Calculated properties

## rubidium bromide (space group R3m)
HSE06 hybrid DFT results
computed VBM–CBM gap: 5.23 eV
experiment: RbBr (rocksalt, Fm-3m): band gap = 7.4 eV

## Cu₂PuSi₂ (100) surface (space group I4/mmm), thickness t = 7.9 Å
r2SCAN meta-GGA results
remark: not the ground state; doubtful: the cell isn't fully relaxed
work function Φ: 4.02 eV

## Ag₄Se₅Sn₂ (space group C2/m), antimony replacing tin, 1-in-6 replacement
r2SCAN meta-GGA results
cell parameter a: 7.293 Å
length of lattice vector b: 4.210 Å
lattice parameter c: 18.38 Å
doped-site bond distance d_avg, averaged over the 6 nearest neighbours: 2.919 Å
atomic volume change ΔΩ/Ω0: 0.519 %

## Al₃As₇Ga₄ (space group R3), neutral aluminum-on-gallium antisite (site 2 of 2), 42-atom supercell, referenced to the pure elements
GGA-PBEsol results
defect formation energy: -0.25 eV

## AgCl (space group P42/mnm), (110) surface, 12.5 Å film
HISS results
remark: doubtful: the cells may differ in a second way, such as a distortion that only some of them made, so their differences needn't come from the stated change
computed smallest valence-to-conduction band gap at the same k-point: 3.448 eV
experiment: bulk AgCl (phase not stated): smallest direct gap = 5.46 eV (4.2 K, exciton peak plus binding energy, optical absorption)

## barium stannate (space group R3̄), neutral oxygen monovacancy, 40-atom supercell
HSE06 hybrid DFT results
computed widest gap in the density of states around EF: 2.869 eV
computed electronic gap between occupied and empty levels: 2.869 eV
experiment: undoped BaSnO3 (perovskite, Pm-3m): band gap = 3.1 eV

## Cr₂S₅TeTi (space group Cm)
rVV10 results
net magnetization: 0.50 μB per atom

## BiPdTi₆ (space group Pm3̄)
r2SCAN meta-GGA results
cell parameter a: 5.162 Å

## TiNb2Sn (space group P42/mmc)
r²SCAN+SOC results
remark: doubtful: the average over energy may be far from the value at the Fermi level itself, and can even change the other way
mean density of states in a window of roughly ±0.4 eV centred on EF: 1.174 states/eV per atom

## lithium chloride (101̄0) surface (space group P6₃/mmc), thickness t = 12.3 Å
PBEsol+D3(BJ) results
computed VBM–CBM gap: 5.64 eV
experiment: bulk LiCl (NaCl structure, Fm-3m): band gap = 9.5 eV (approximate value)

## SrIr2SnSb (space group P4/nmm), (100) surface, 8.8 Å film
HSE06 hybrid DFT results
work function Φ: 3.78 eV

## FeGeOSe (space group Pca2₁)
vdW-DF-cx results
remark: not the ground state
net magnetization: 1.00 μB per atom